Compound & Symmetry & Functional & Result \\
\hline
AlNiLa$_{2}$ & R3m & r2SCAN meta-GGA & electron occupation of the 3p subshell per aluminum atom 2.1; occupied Al 3p band center relative to the Fermi level -1.92 eV \\
SnHBr$_{3}$ & P2$_{1}$/c & r2SCAN+rVV10 & electron occupation of the 5s subshell per tin atom 1.9; VBM-referenced center of mass of the occupied Sn 5s partial DOS -4.78 eV; electron occupation of the 5p subshell per tin atom 1.5; electron occupation of the 1s subshell per hydrogen atom 0.5; VBM-referenced center of mass of the occupied H 1s partial DOS -5.50 eV; electron occupation of the 4p subshell per bromine atom 5.3 \\
LiTiO(AsO4) & Pnma & r2SCAN meta-GGA & electron occupation of the 2p subshell per oxygen atom 5.0; VBM-referenced center of mass of the occupied O 2p partial DOS -2.26 eV \\
Cs2Rb4Au2O & I4/mmm & r2SCAN meta-GGA & electron occupation of the 2p subshell per oxygen atom 5.4; occupied O 2p band center relative to the Fermi level -2.42 eV \\
C19H16N2O2 & P-1 & r2SCAN+rVV10 & electron occupation of the 2p subshell per nitrogen atom 3.3; VBM-referenced center of mass of the occupied N 2p partial DOS -3.64 eV \\
Sn$_{2}$CrInCl$_{8}$ & P$\bar{1}$ & r2SCAN+U+rVV10 & electron occupation of the 5s subshell per indium atom 2.0; VBM-referenced center of mass of the occupied In 5s partial DOS -1.76 eV; electron occupation of the 5p subshell per indium atom 0.7; electron occupation of the 3d subshell per chromium atom 4.5; VBM-referenced center of mass of the occupied Cr 3d partial DOS -2.83 eV; electron occupation of the 5s subshell per tin atom 1.9 \\
SnGaPt$_{2}$ & P$\bar{6}$m2 & r2SCAN meta-GGA & electron occupation of the 5d subshell per platinum atom 9.0; occupied Pt 5d band center relative to the Fermi level -3.80 eV; electron occupation of the 4s subshell per gallium atom 1.3; occupied Ga 4s band center relative to the Fermi level -6.55 eV; electron occupation of the 4p subshell per gallium atom 2.0; occupied Ga 4p band center relative to the Fermi level -3.83 eV \\
ZnTi$_{6}$C$_{4}$ & Cmcm & r2SCAN meta-GGA & electron occupation of the 3d subshell per titanium atom 2.8; occupied Ti 3d band center relative to the Fermi level -2.39 eV; electron occupation of the 3d subshell per zinc atom 9.9; occupied Zn 3d band center relative to the Fermi level -7.28 eV; electron occupation of the 2p subshell per carbon atom 3.4; occupied C 2p band center relative to the Fermi level -3.16 eV \\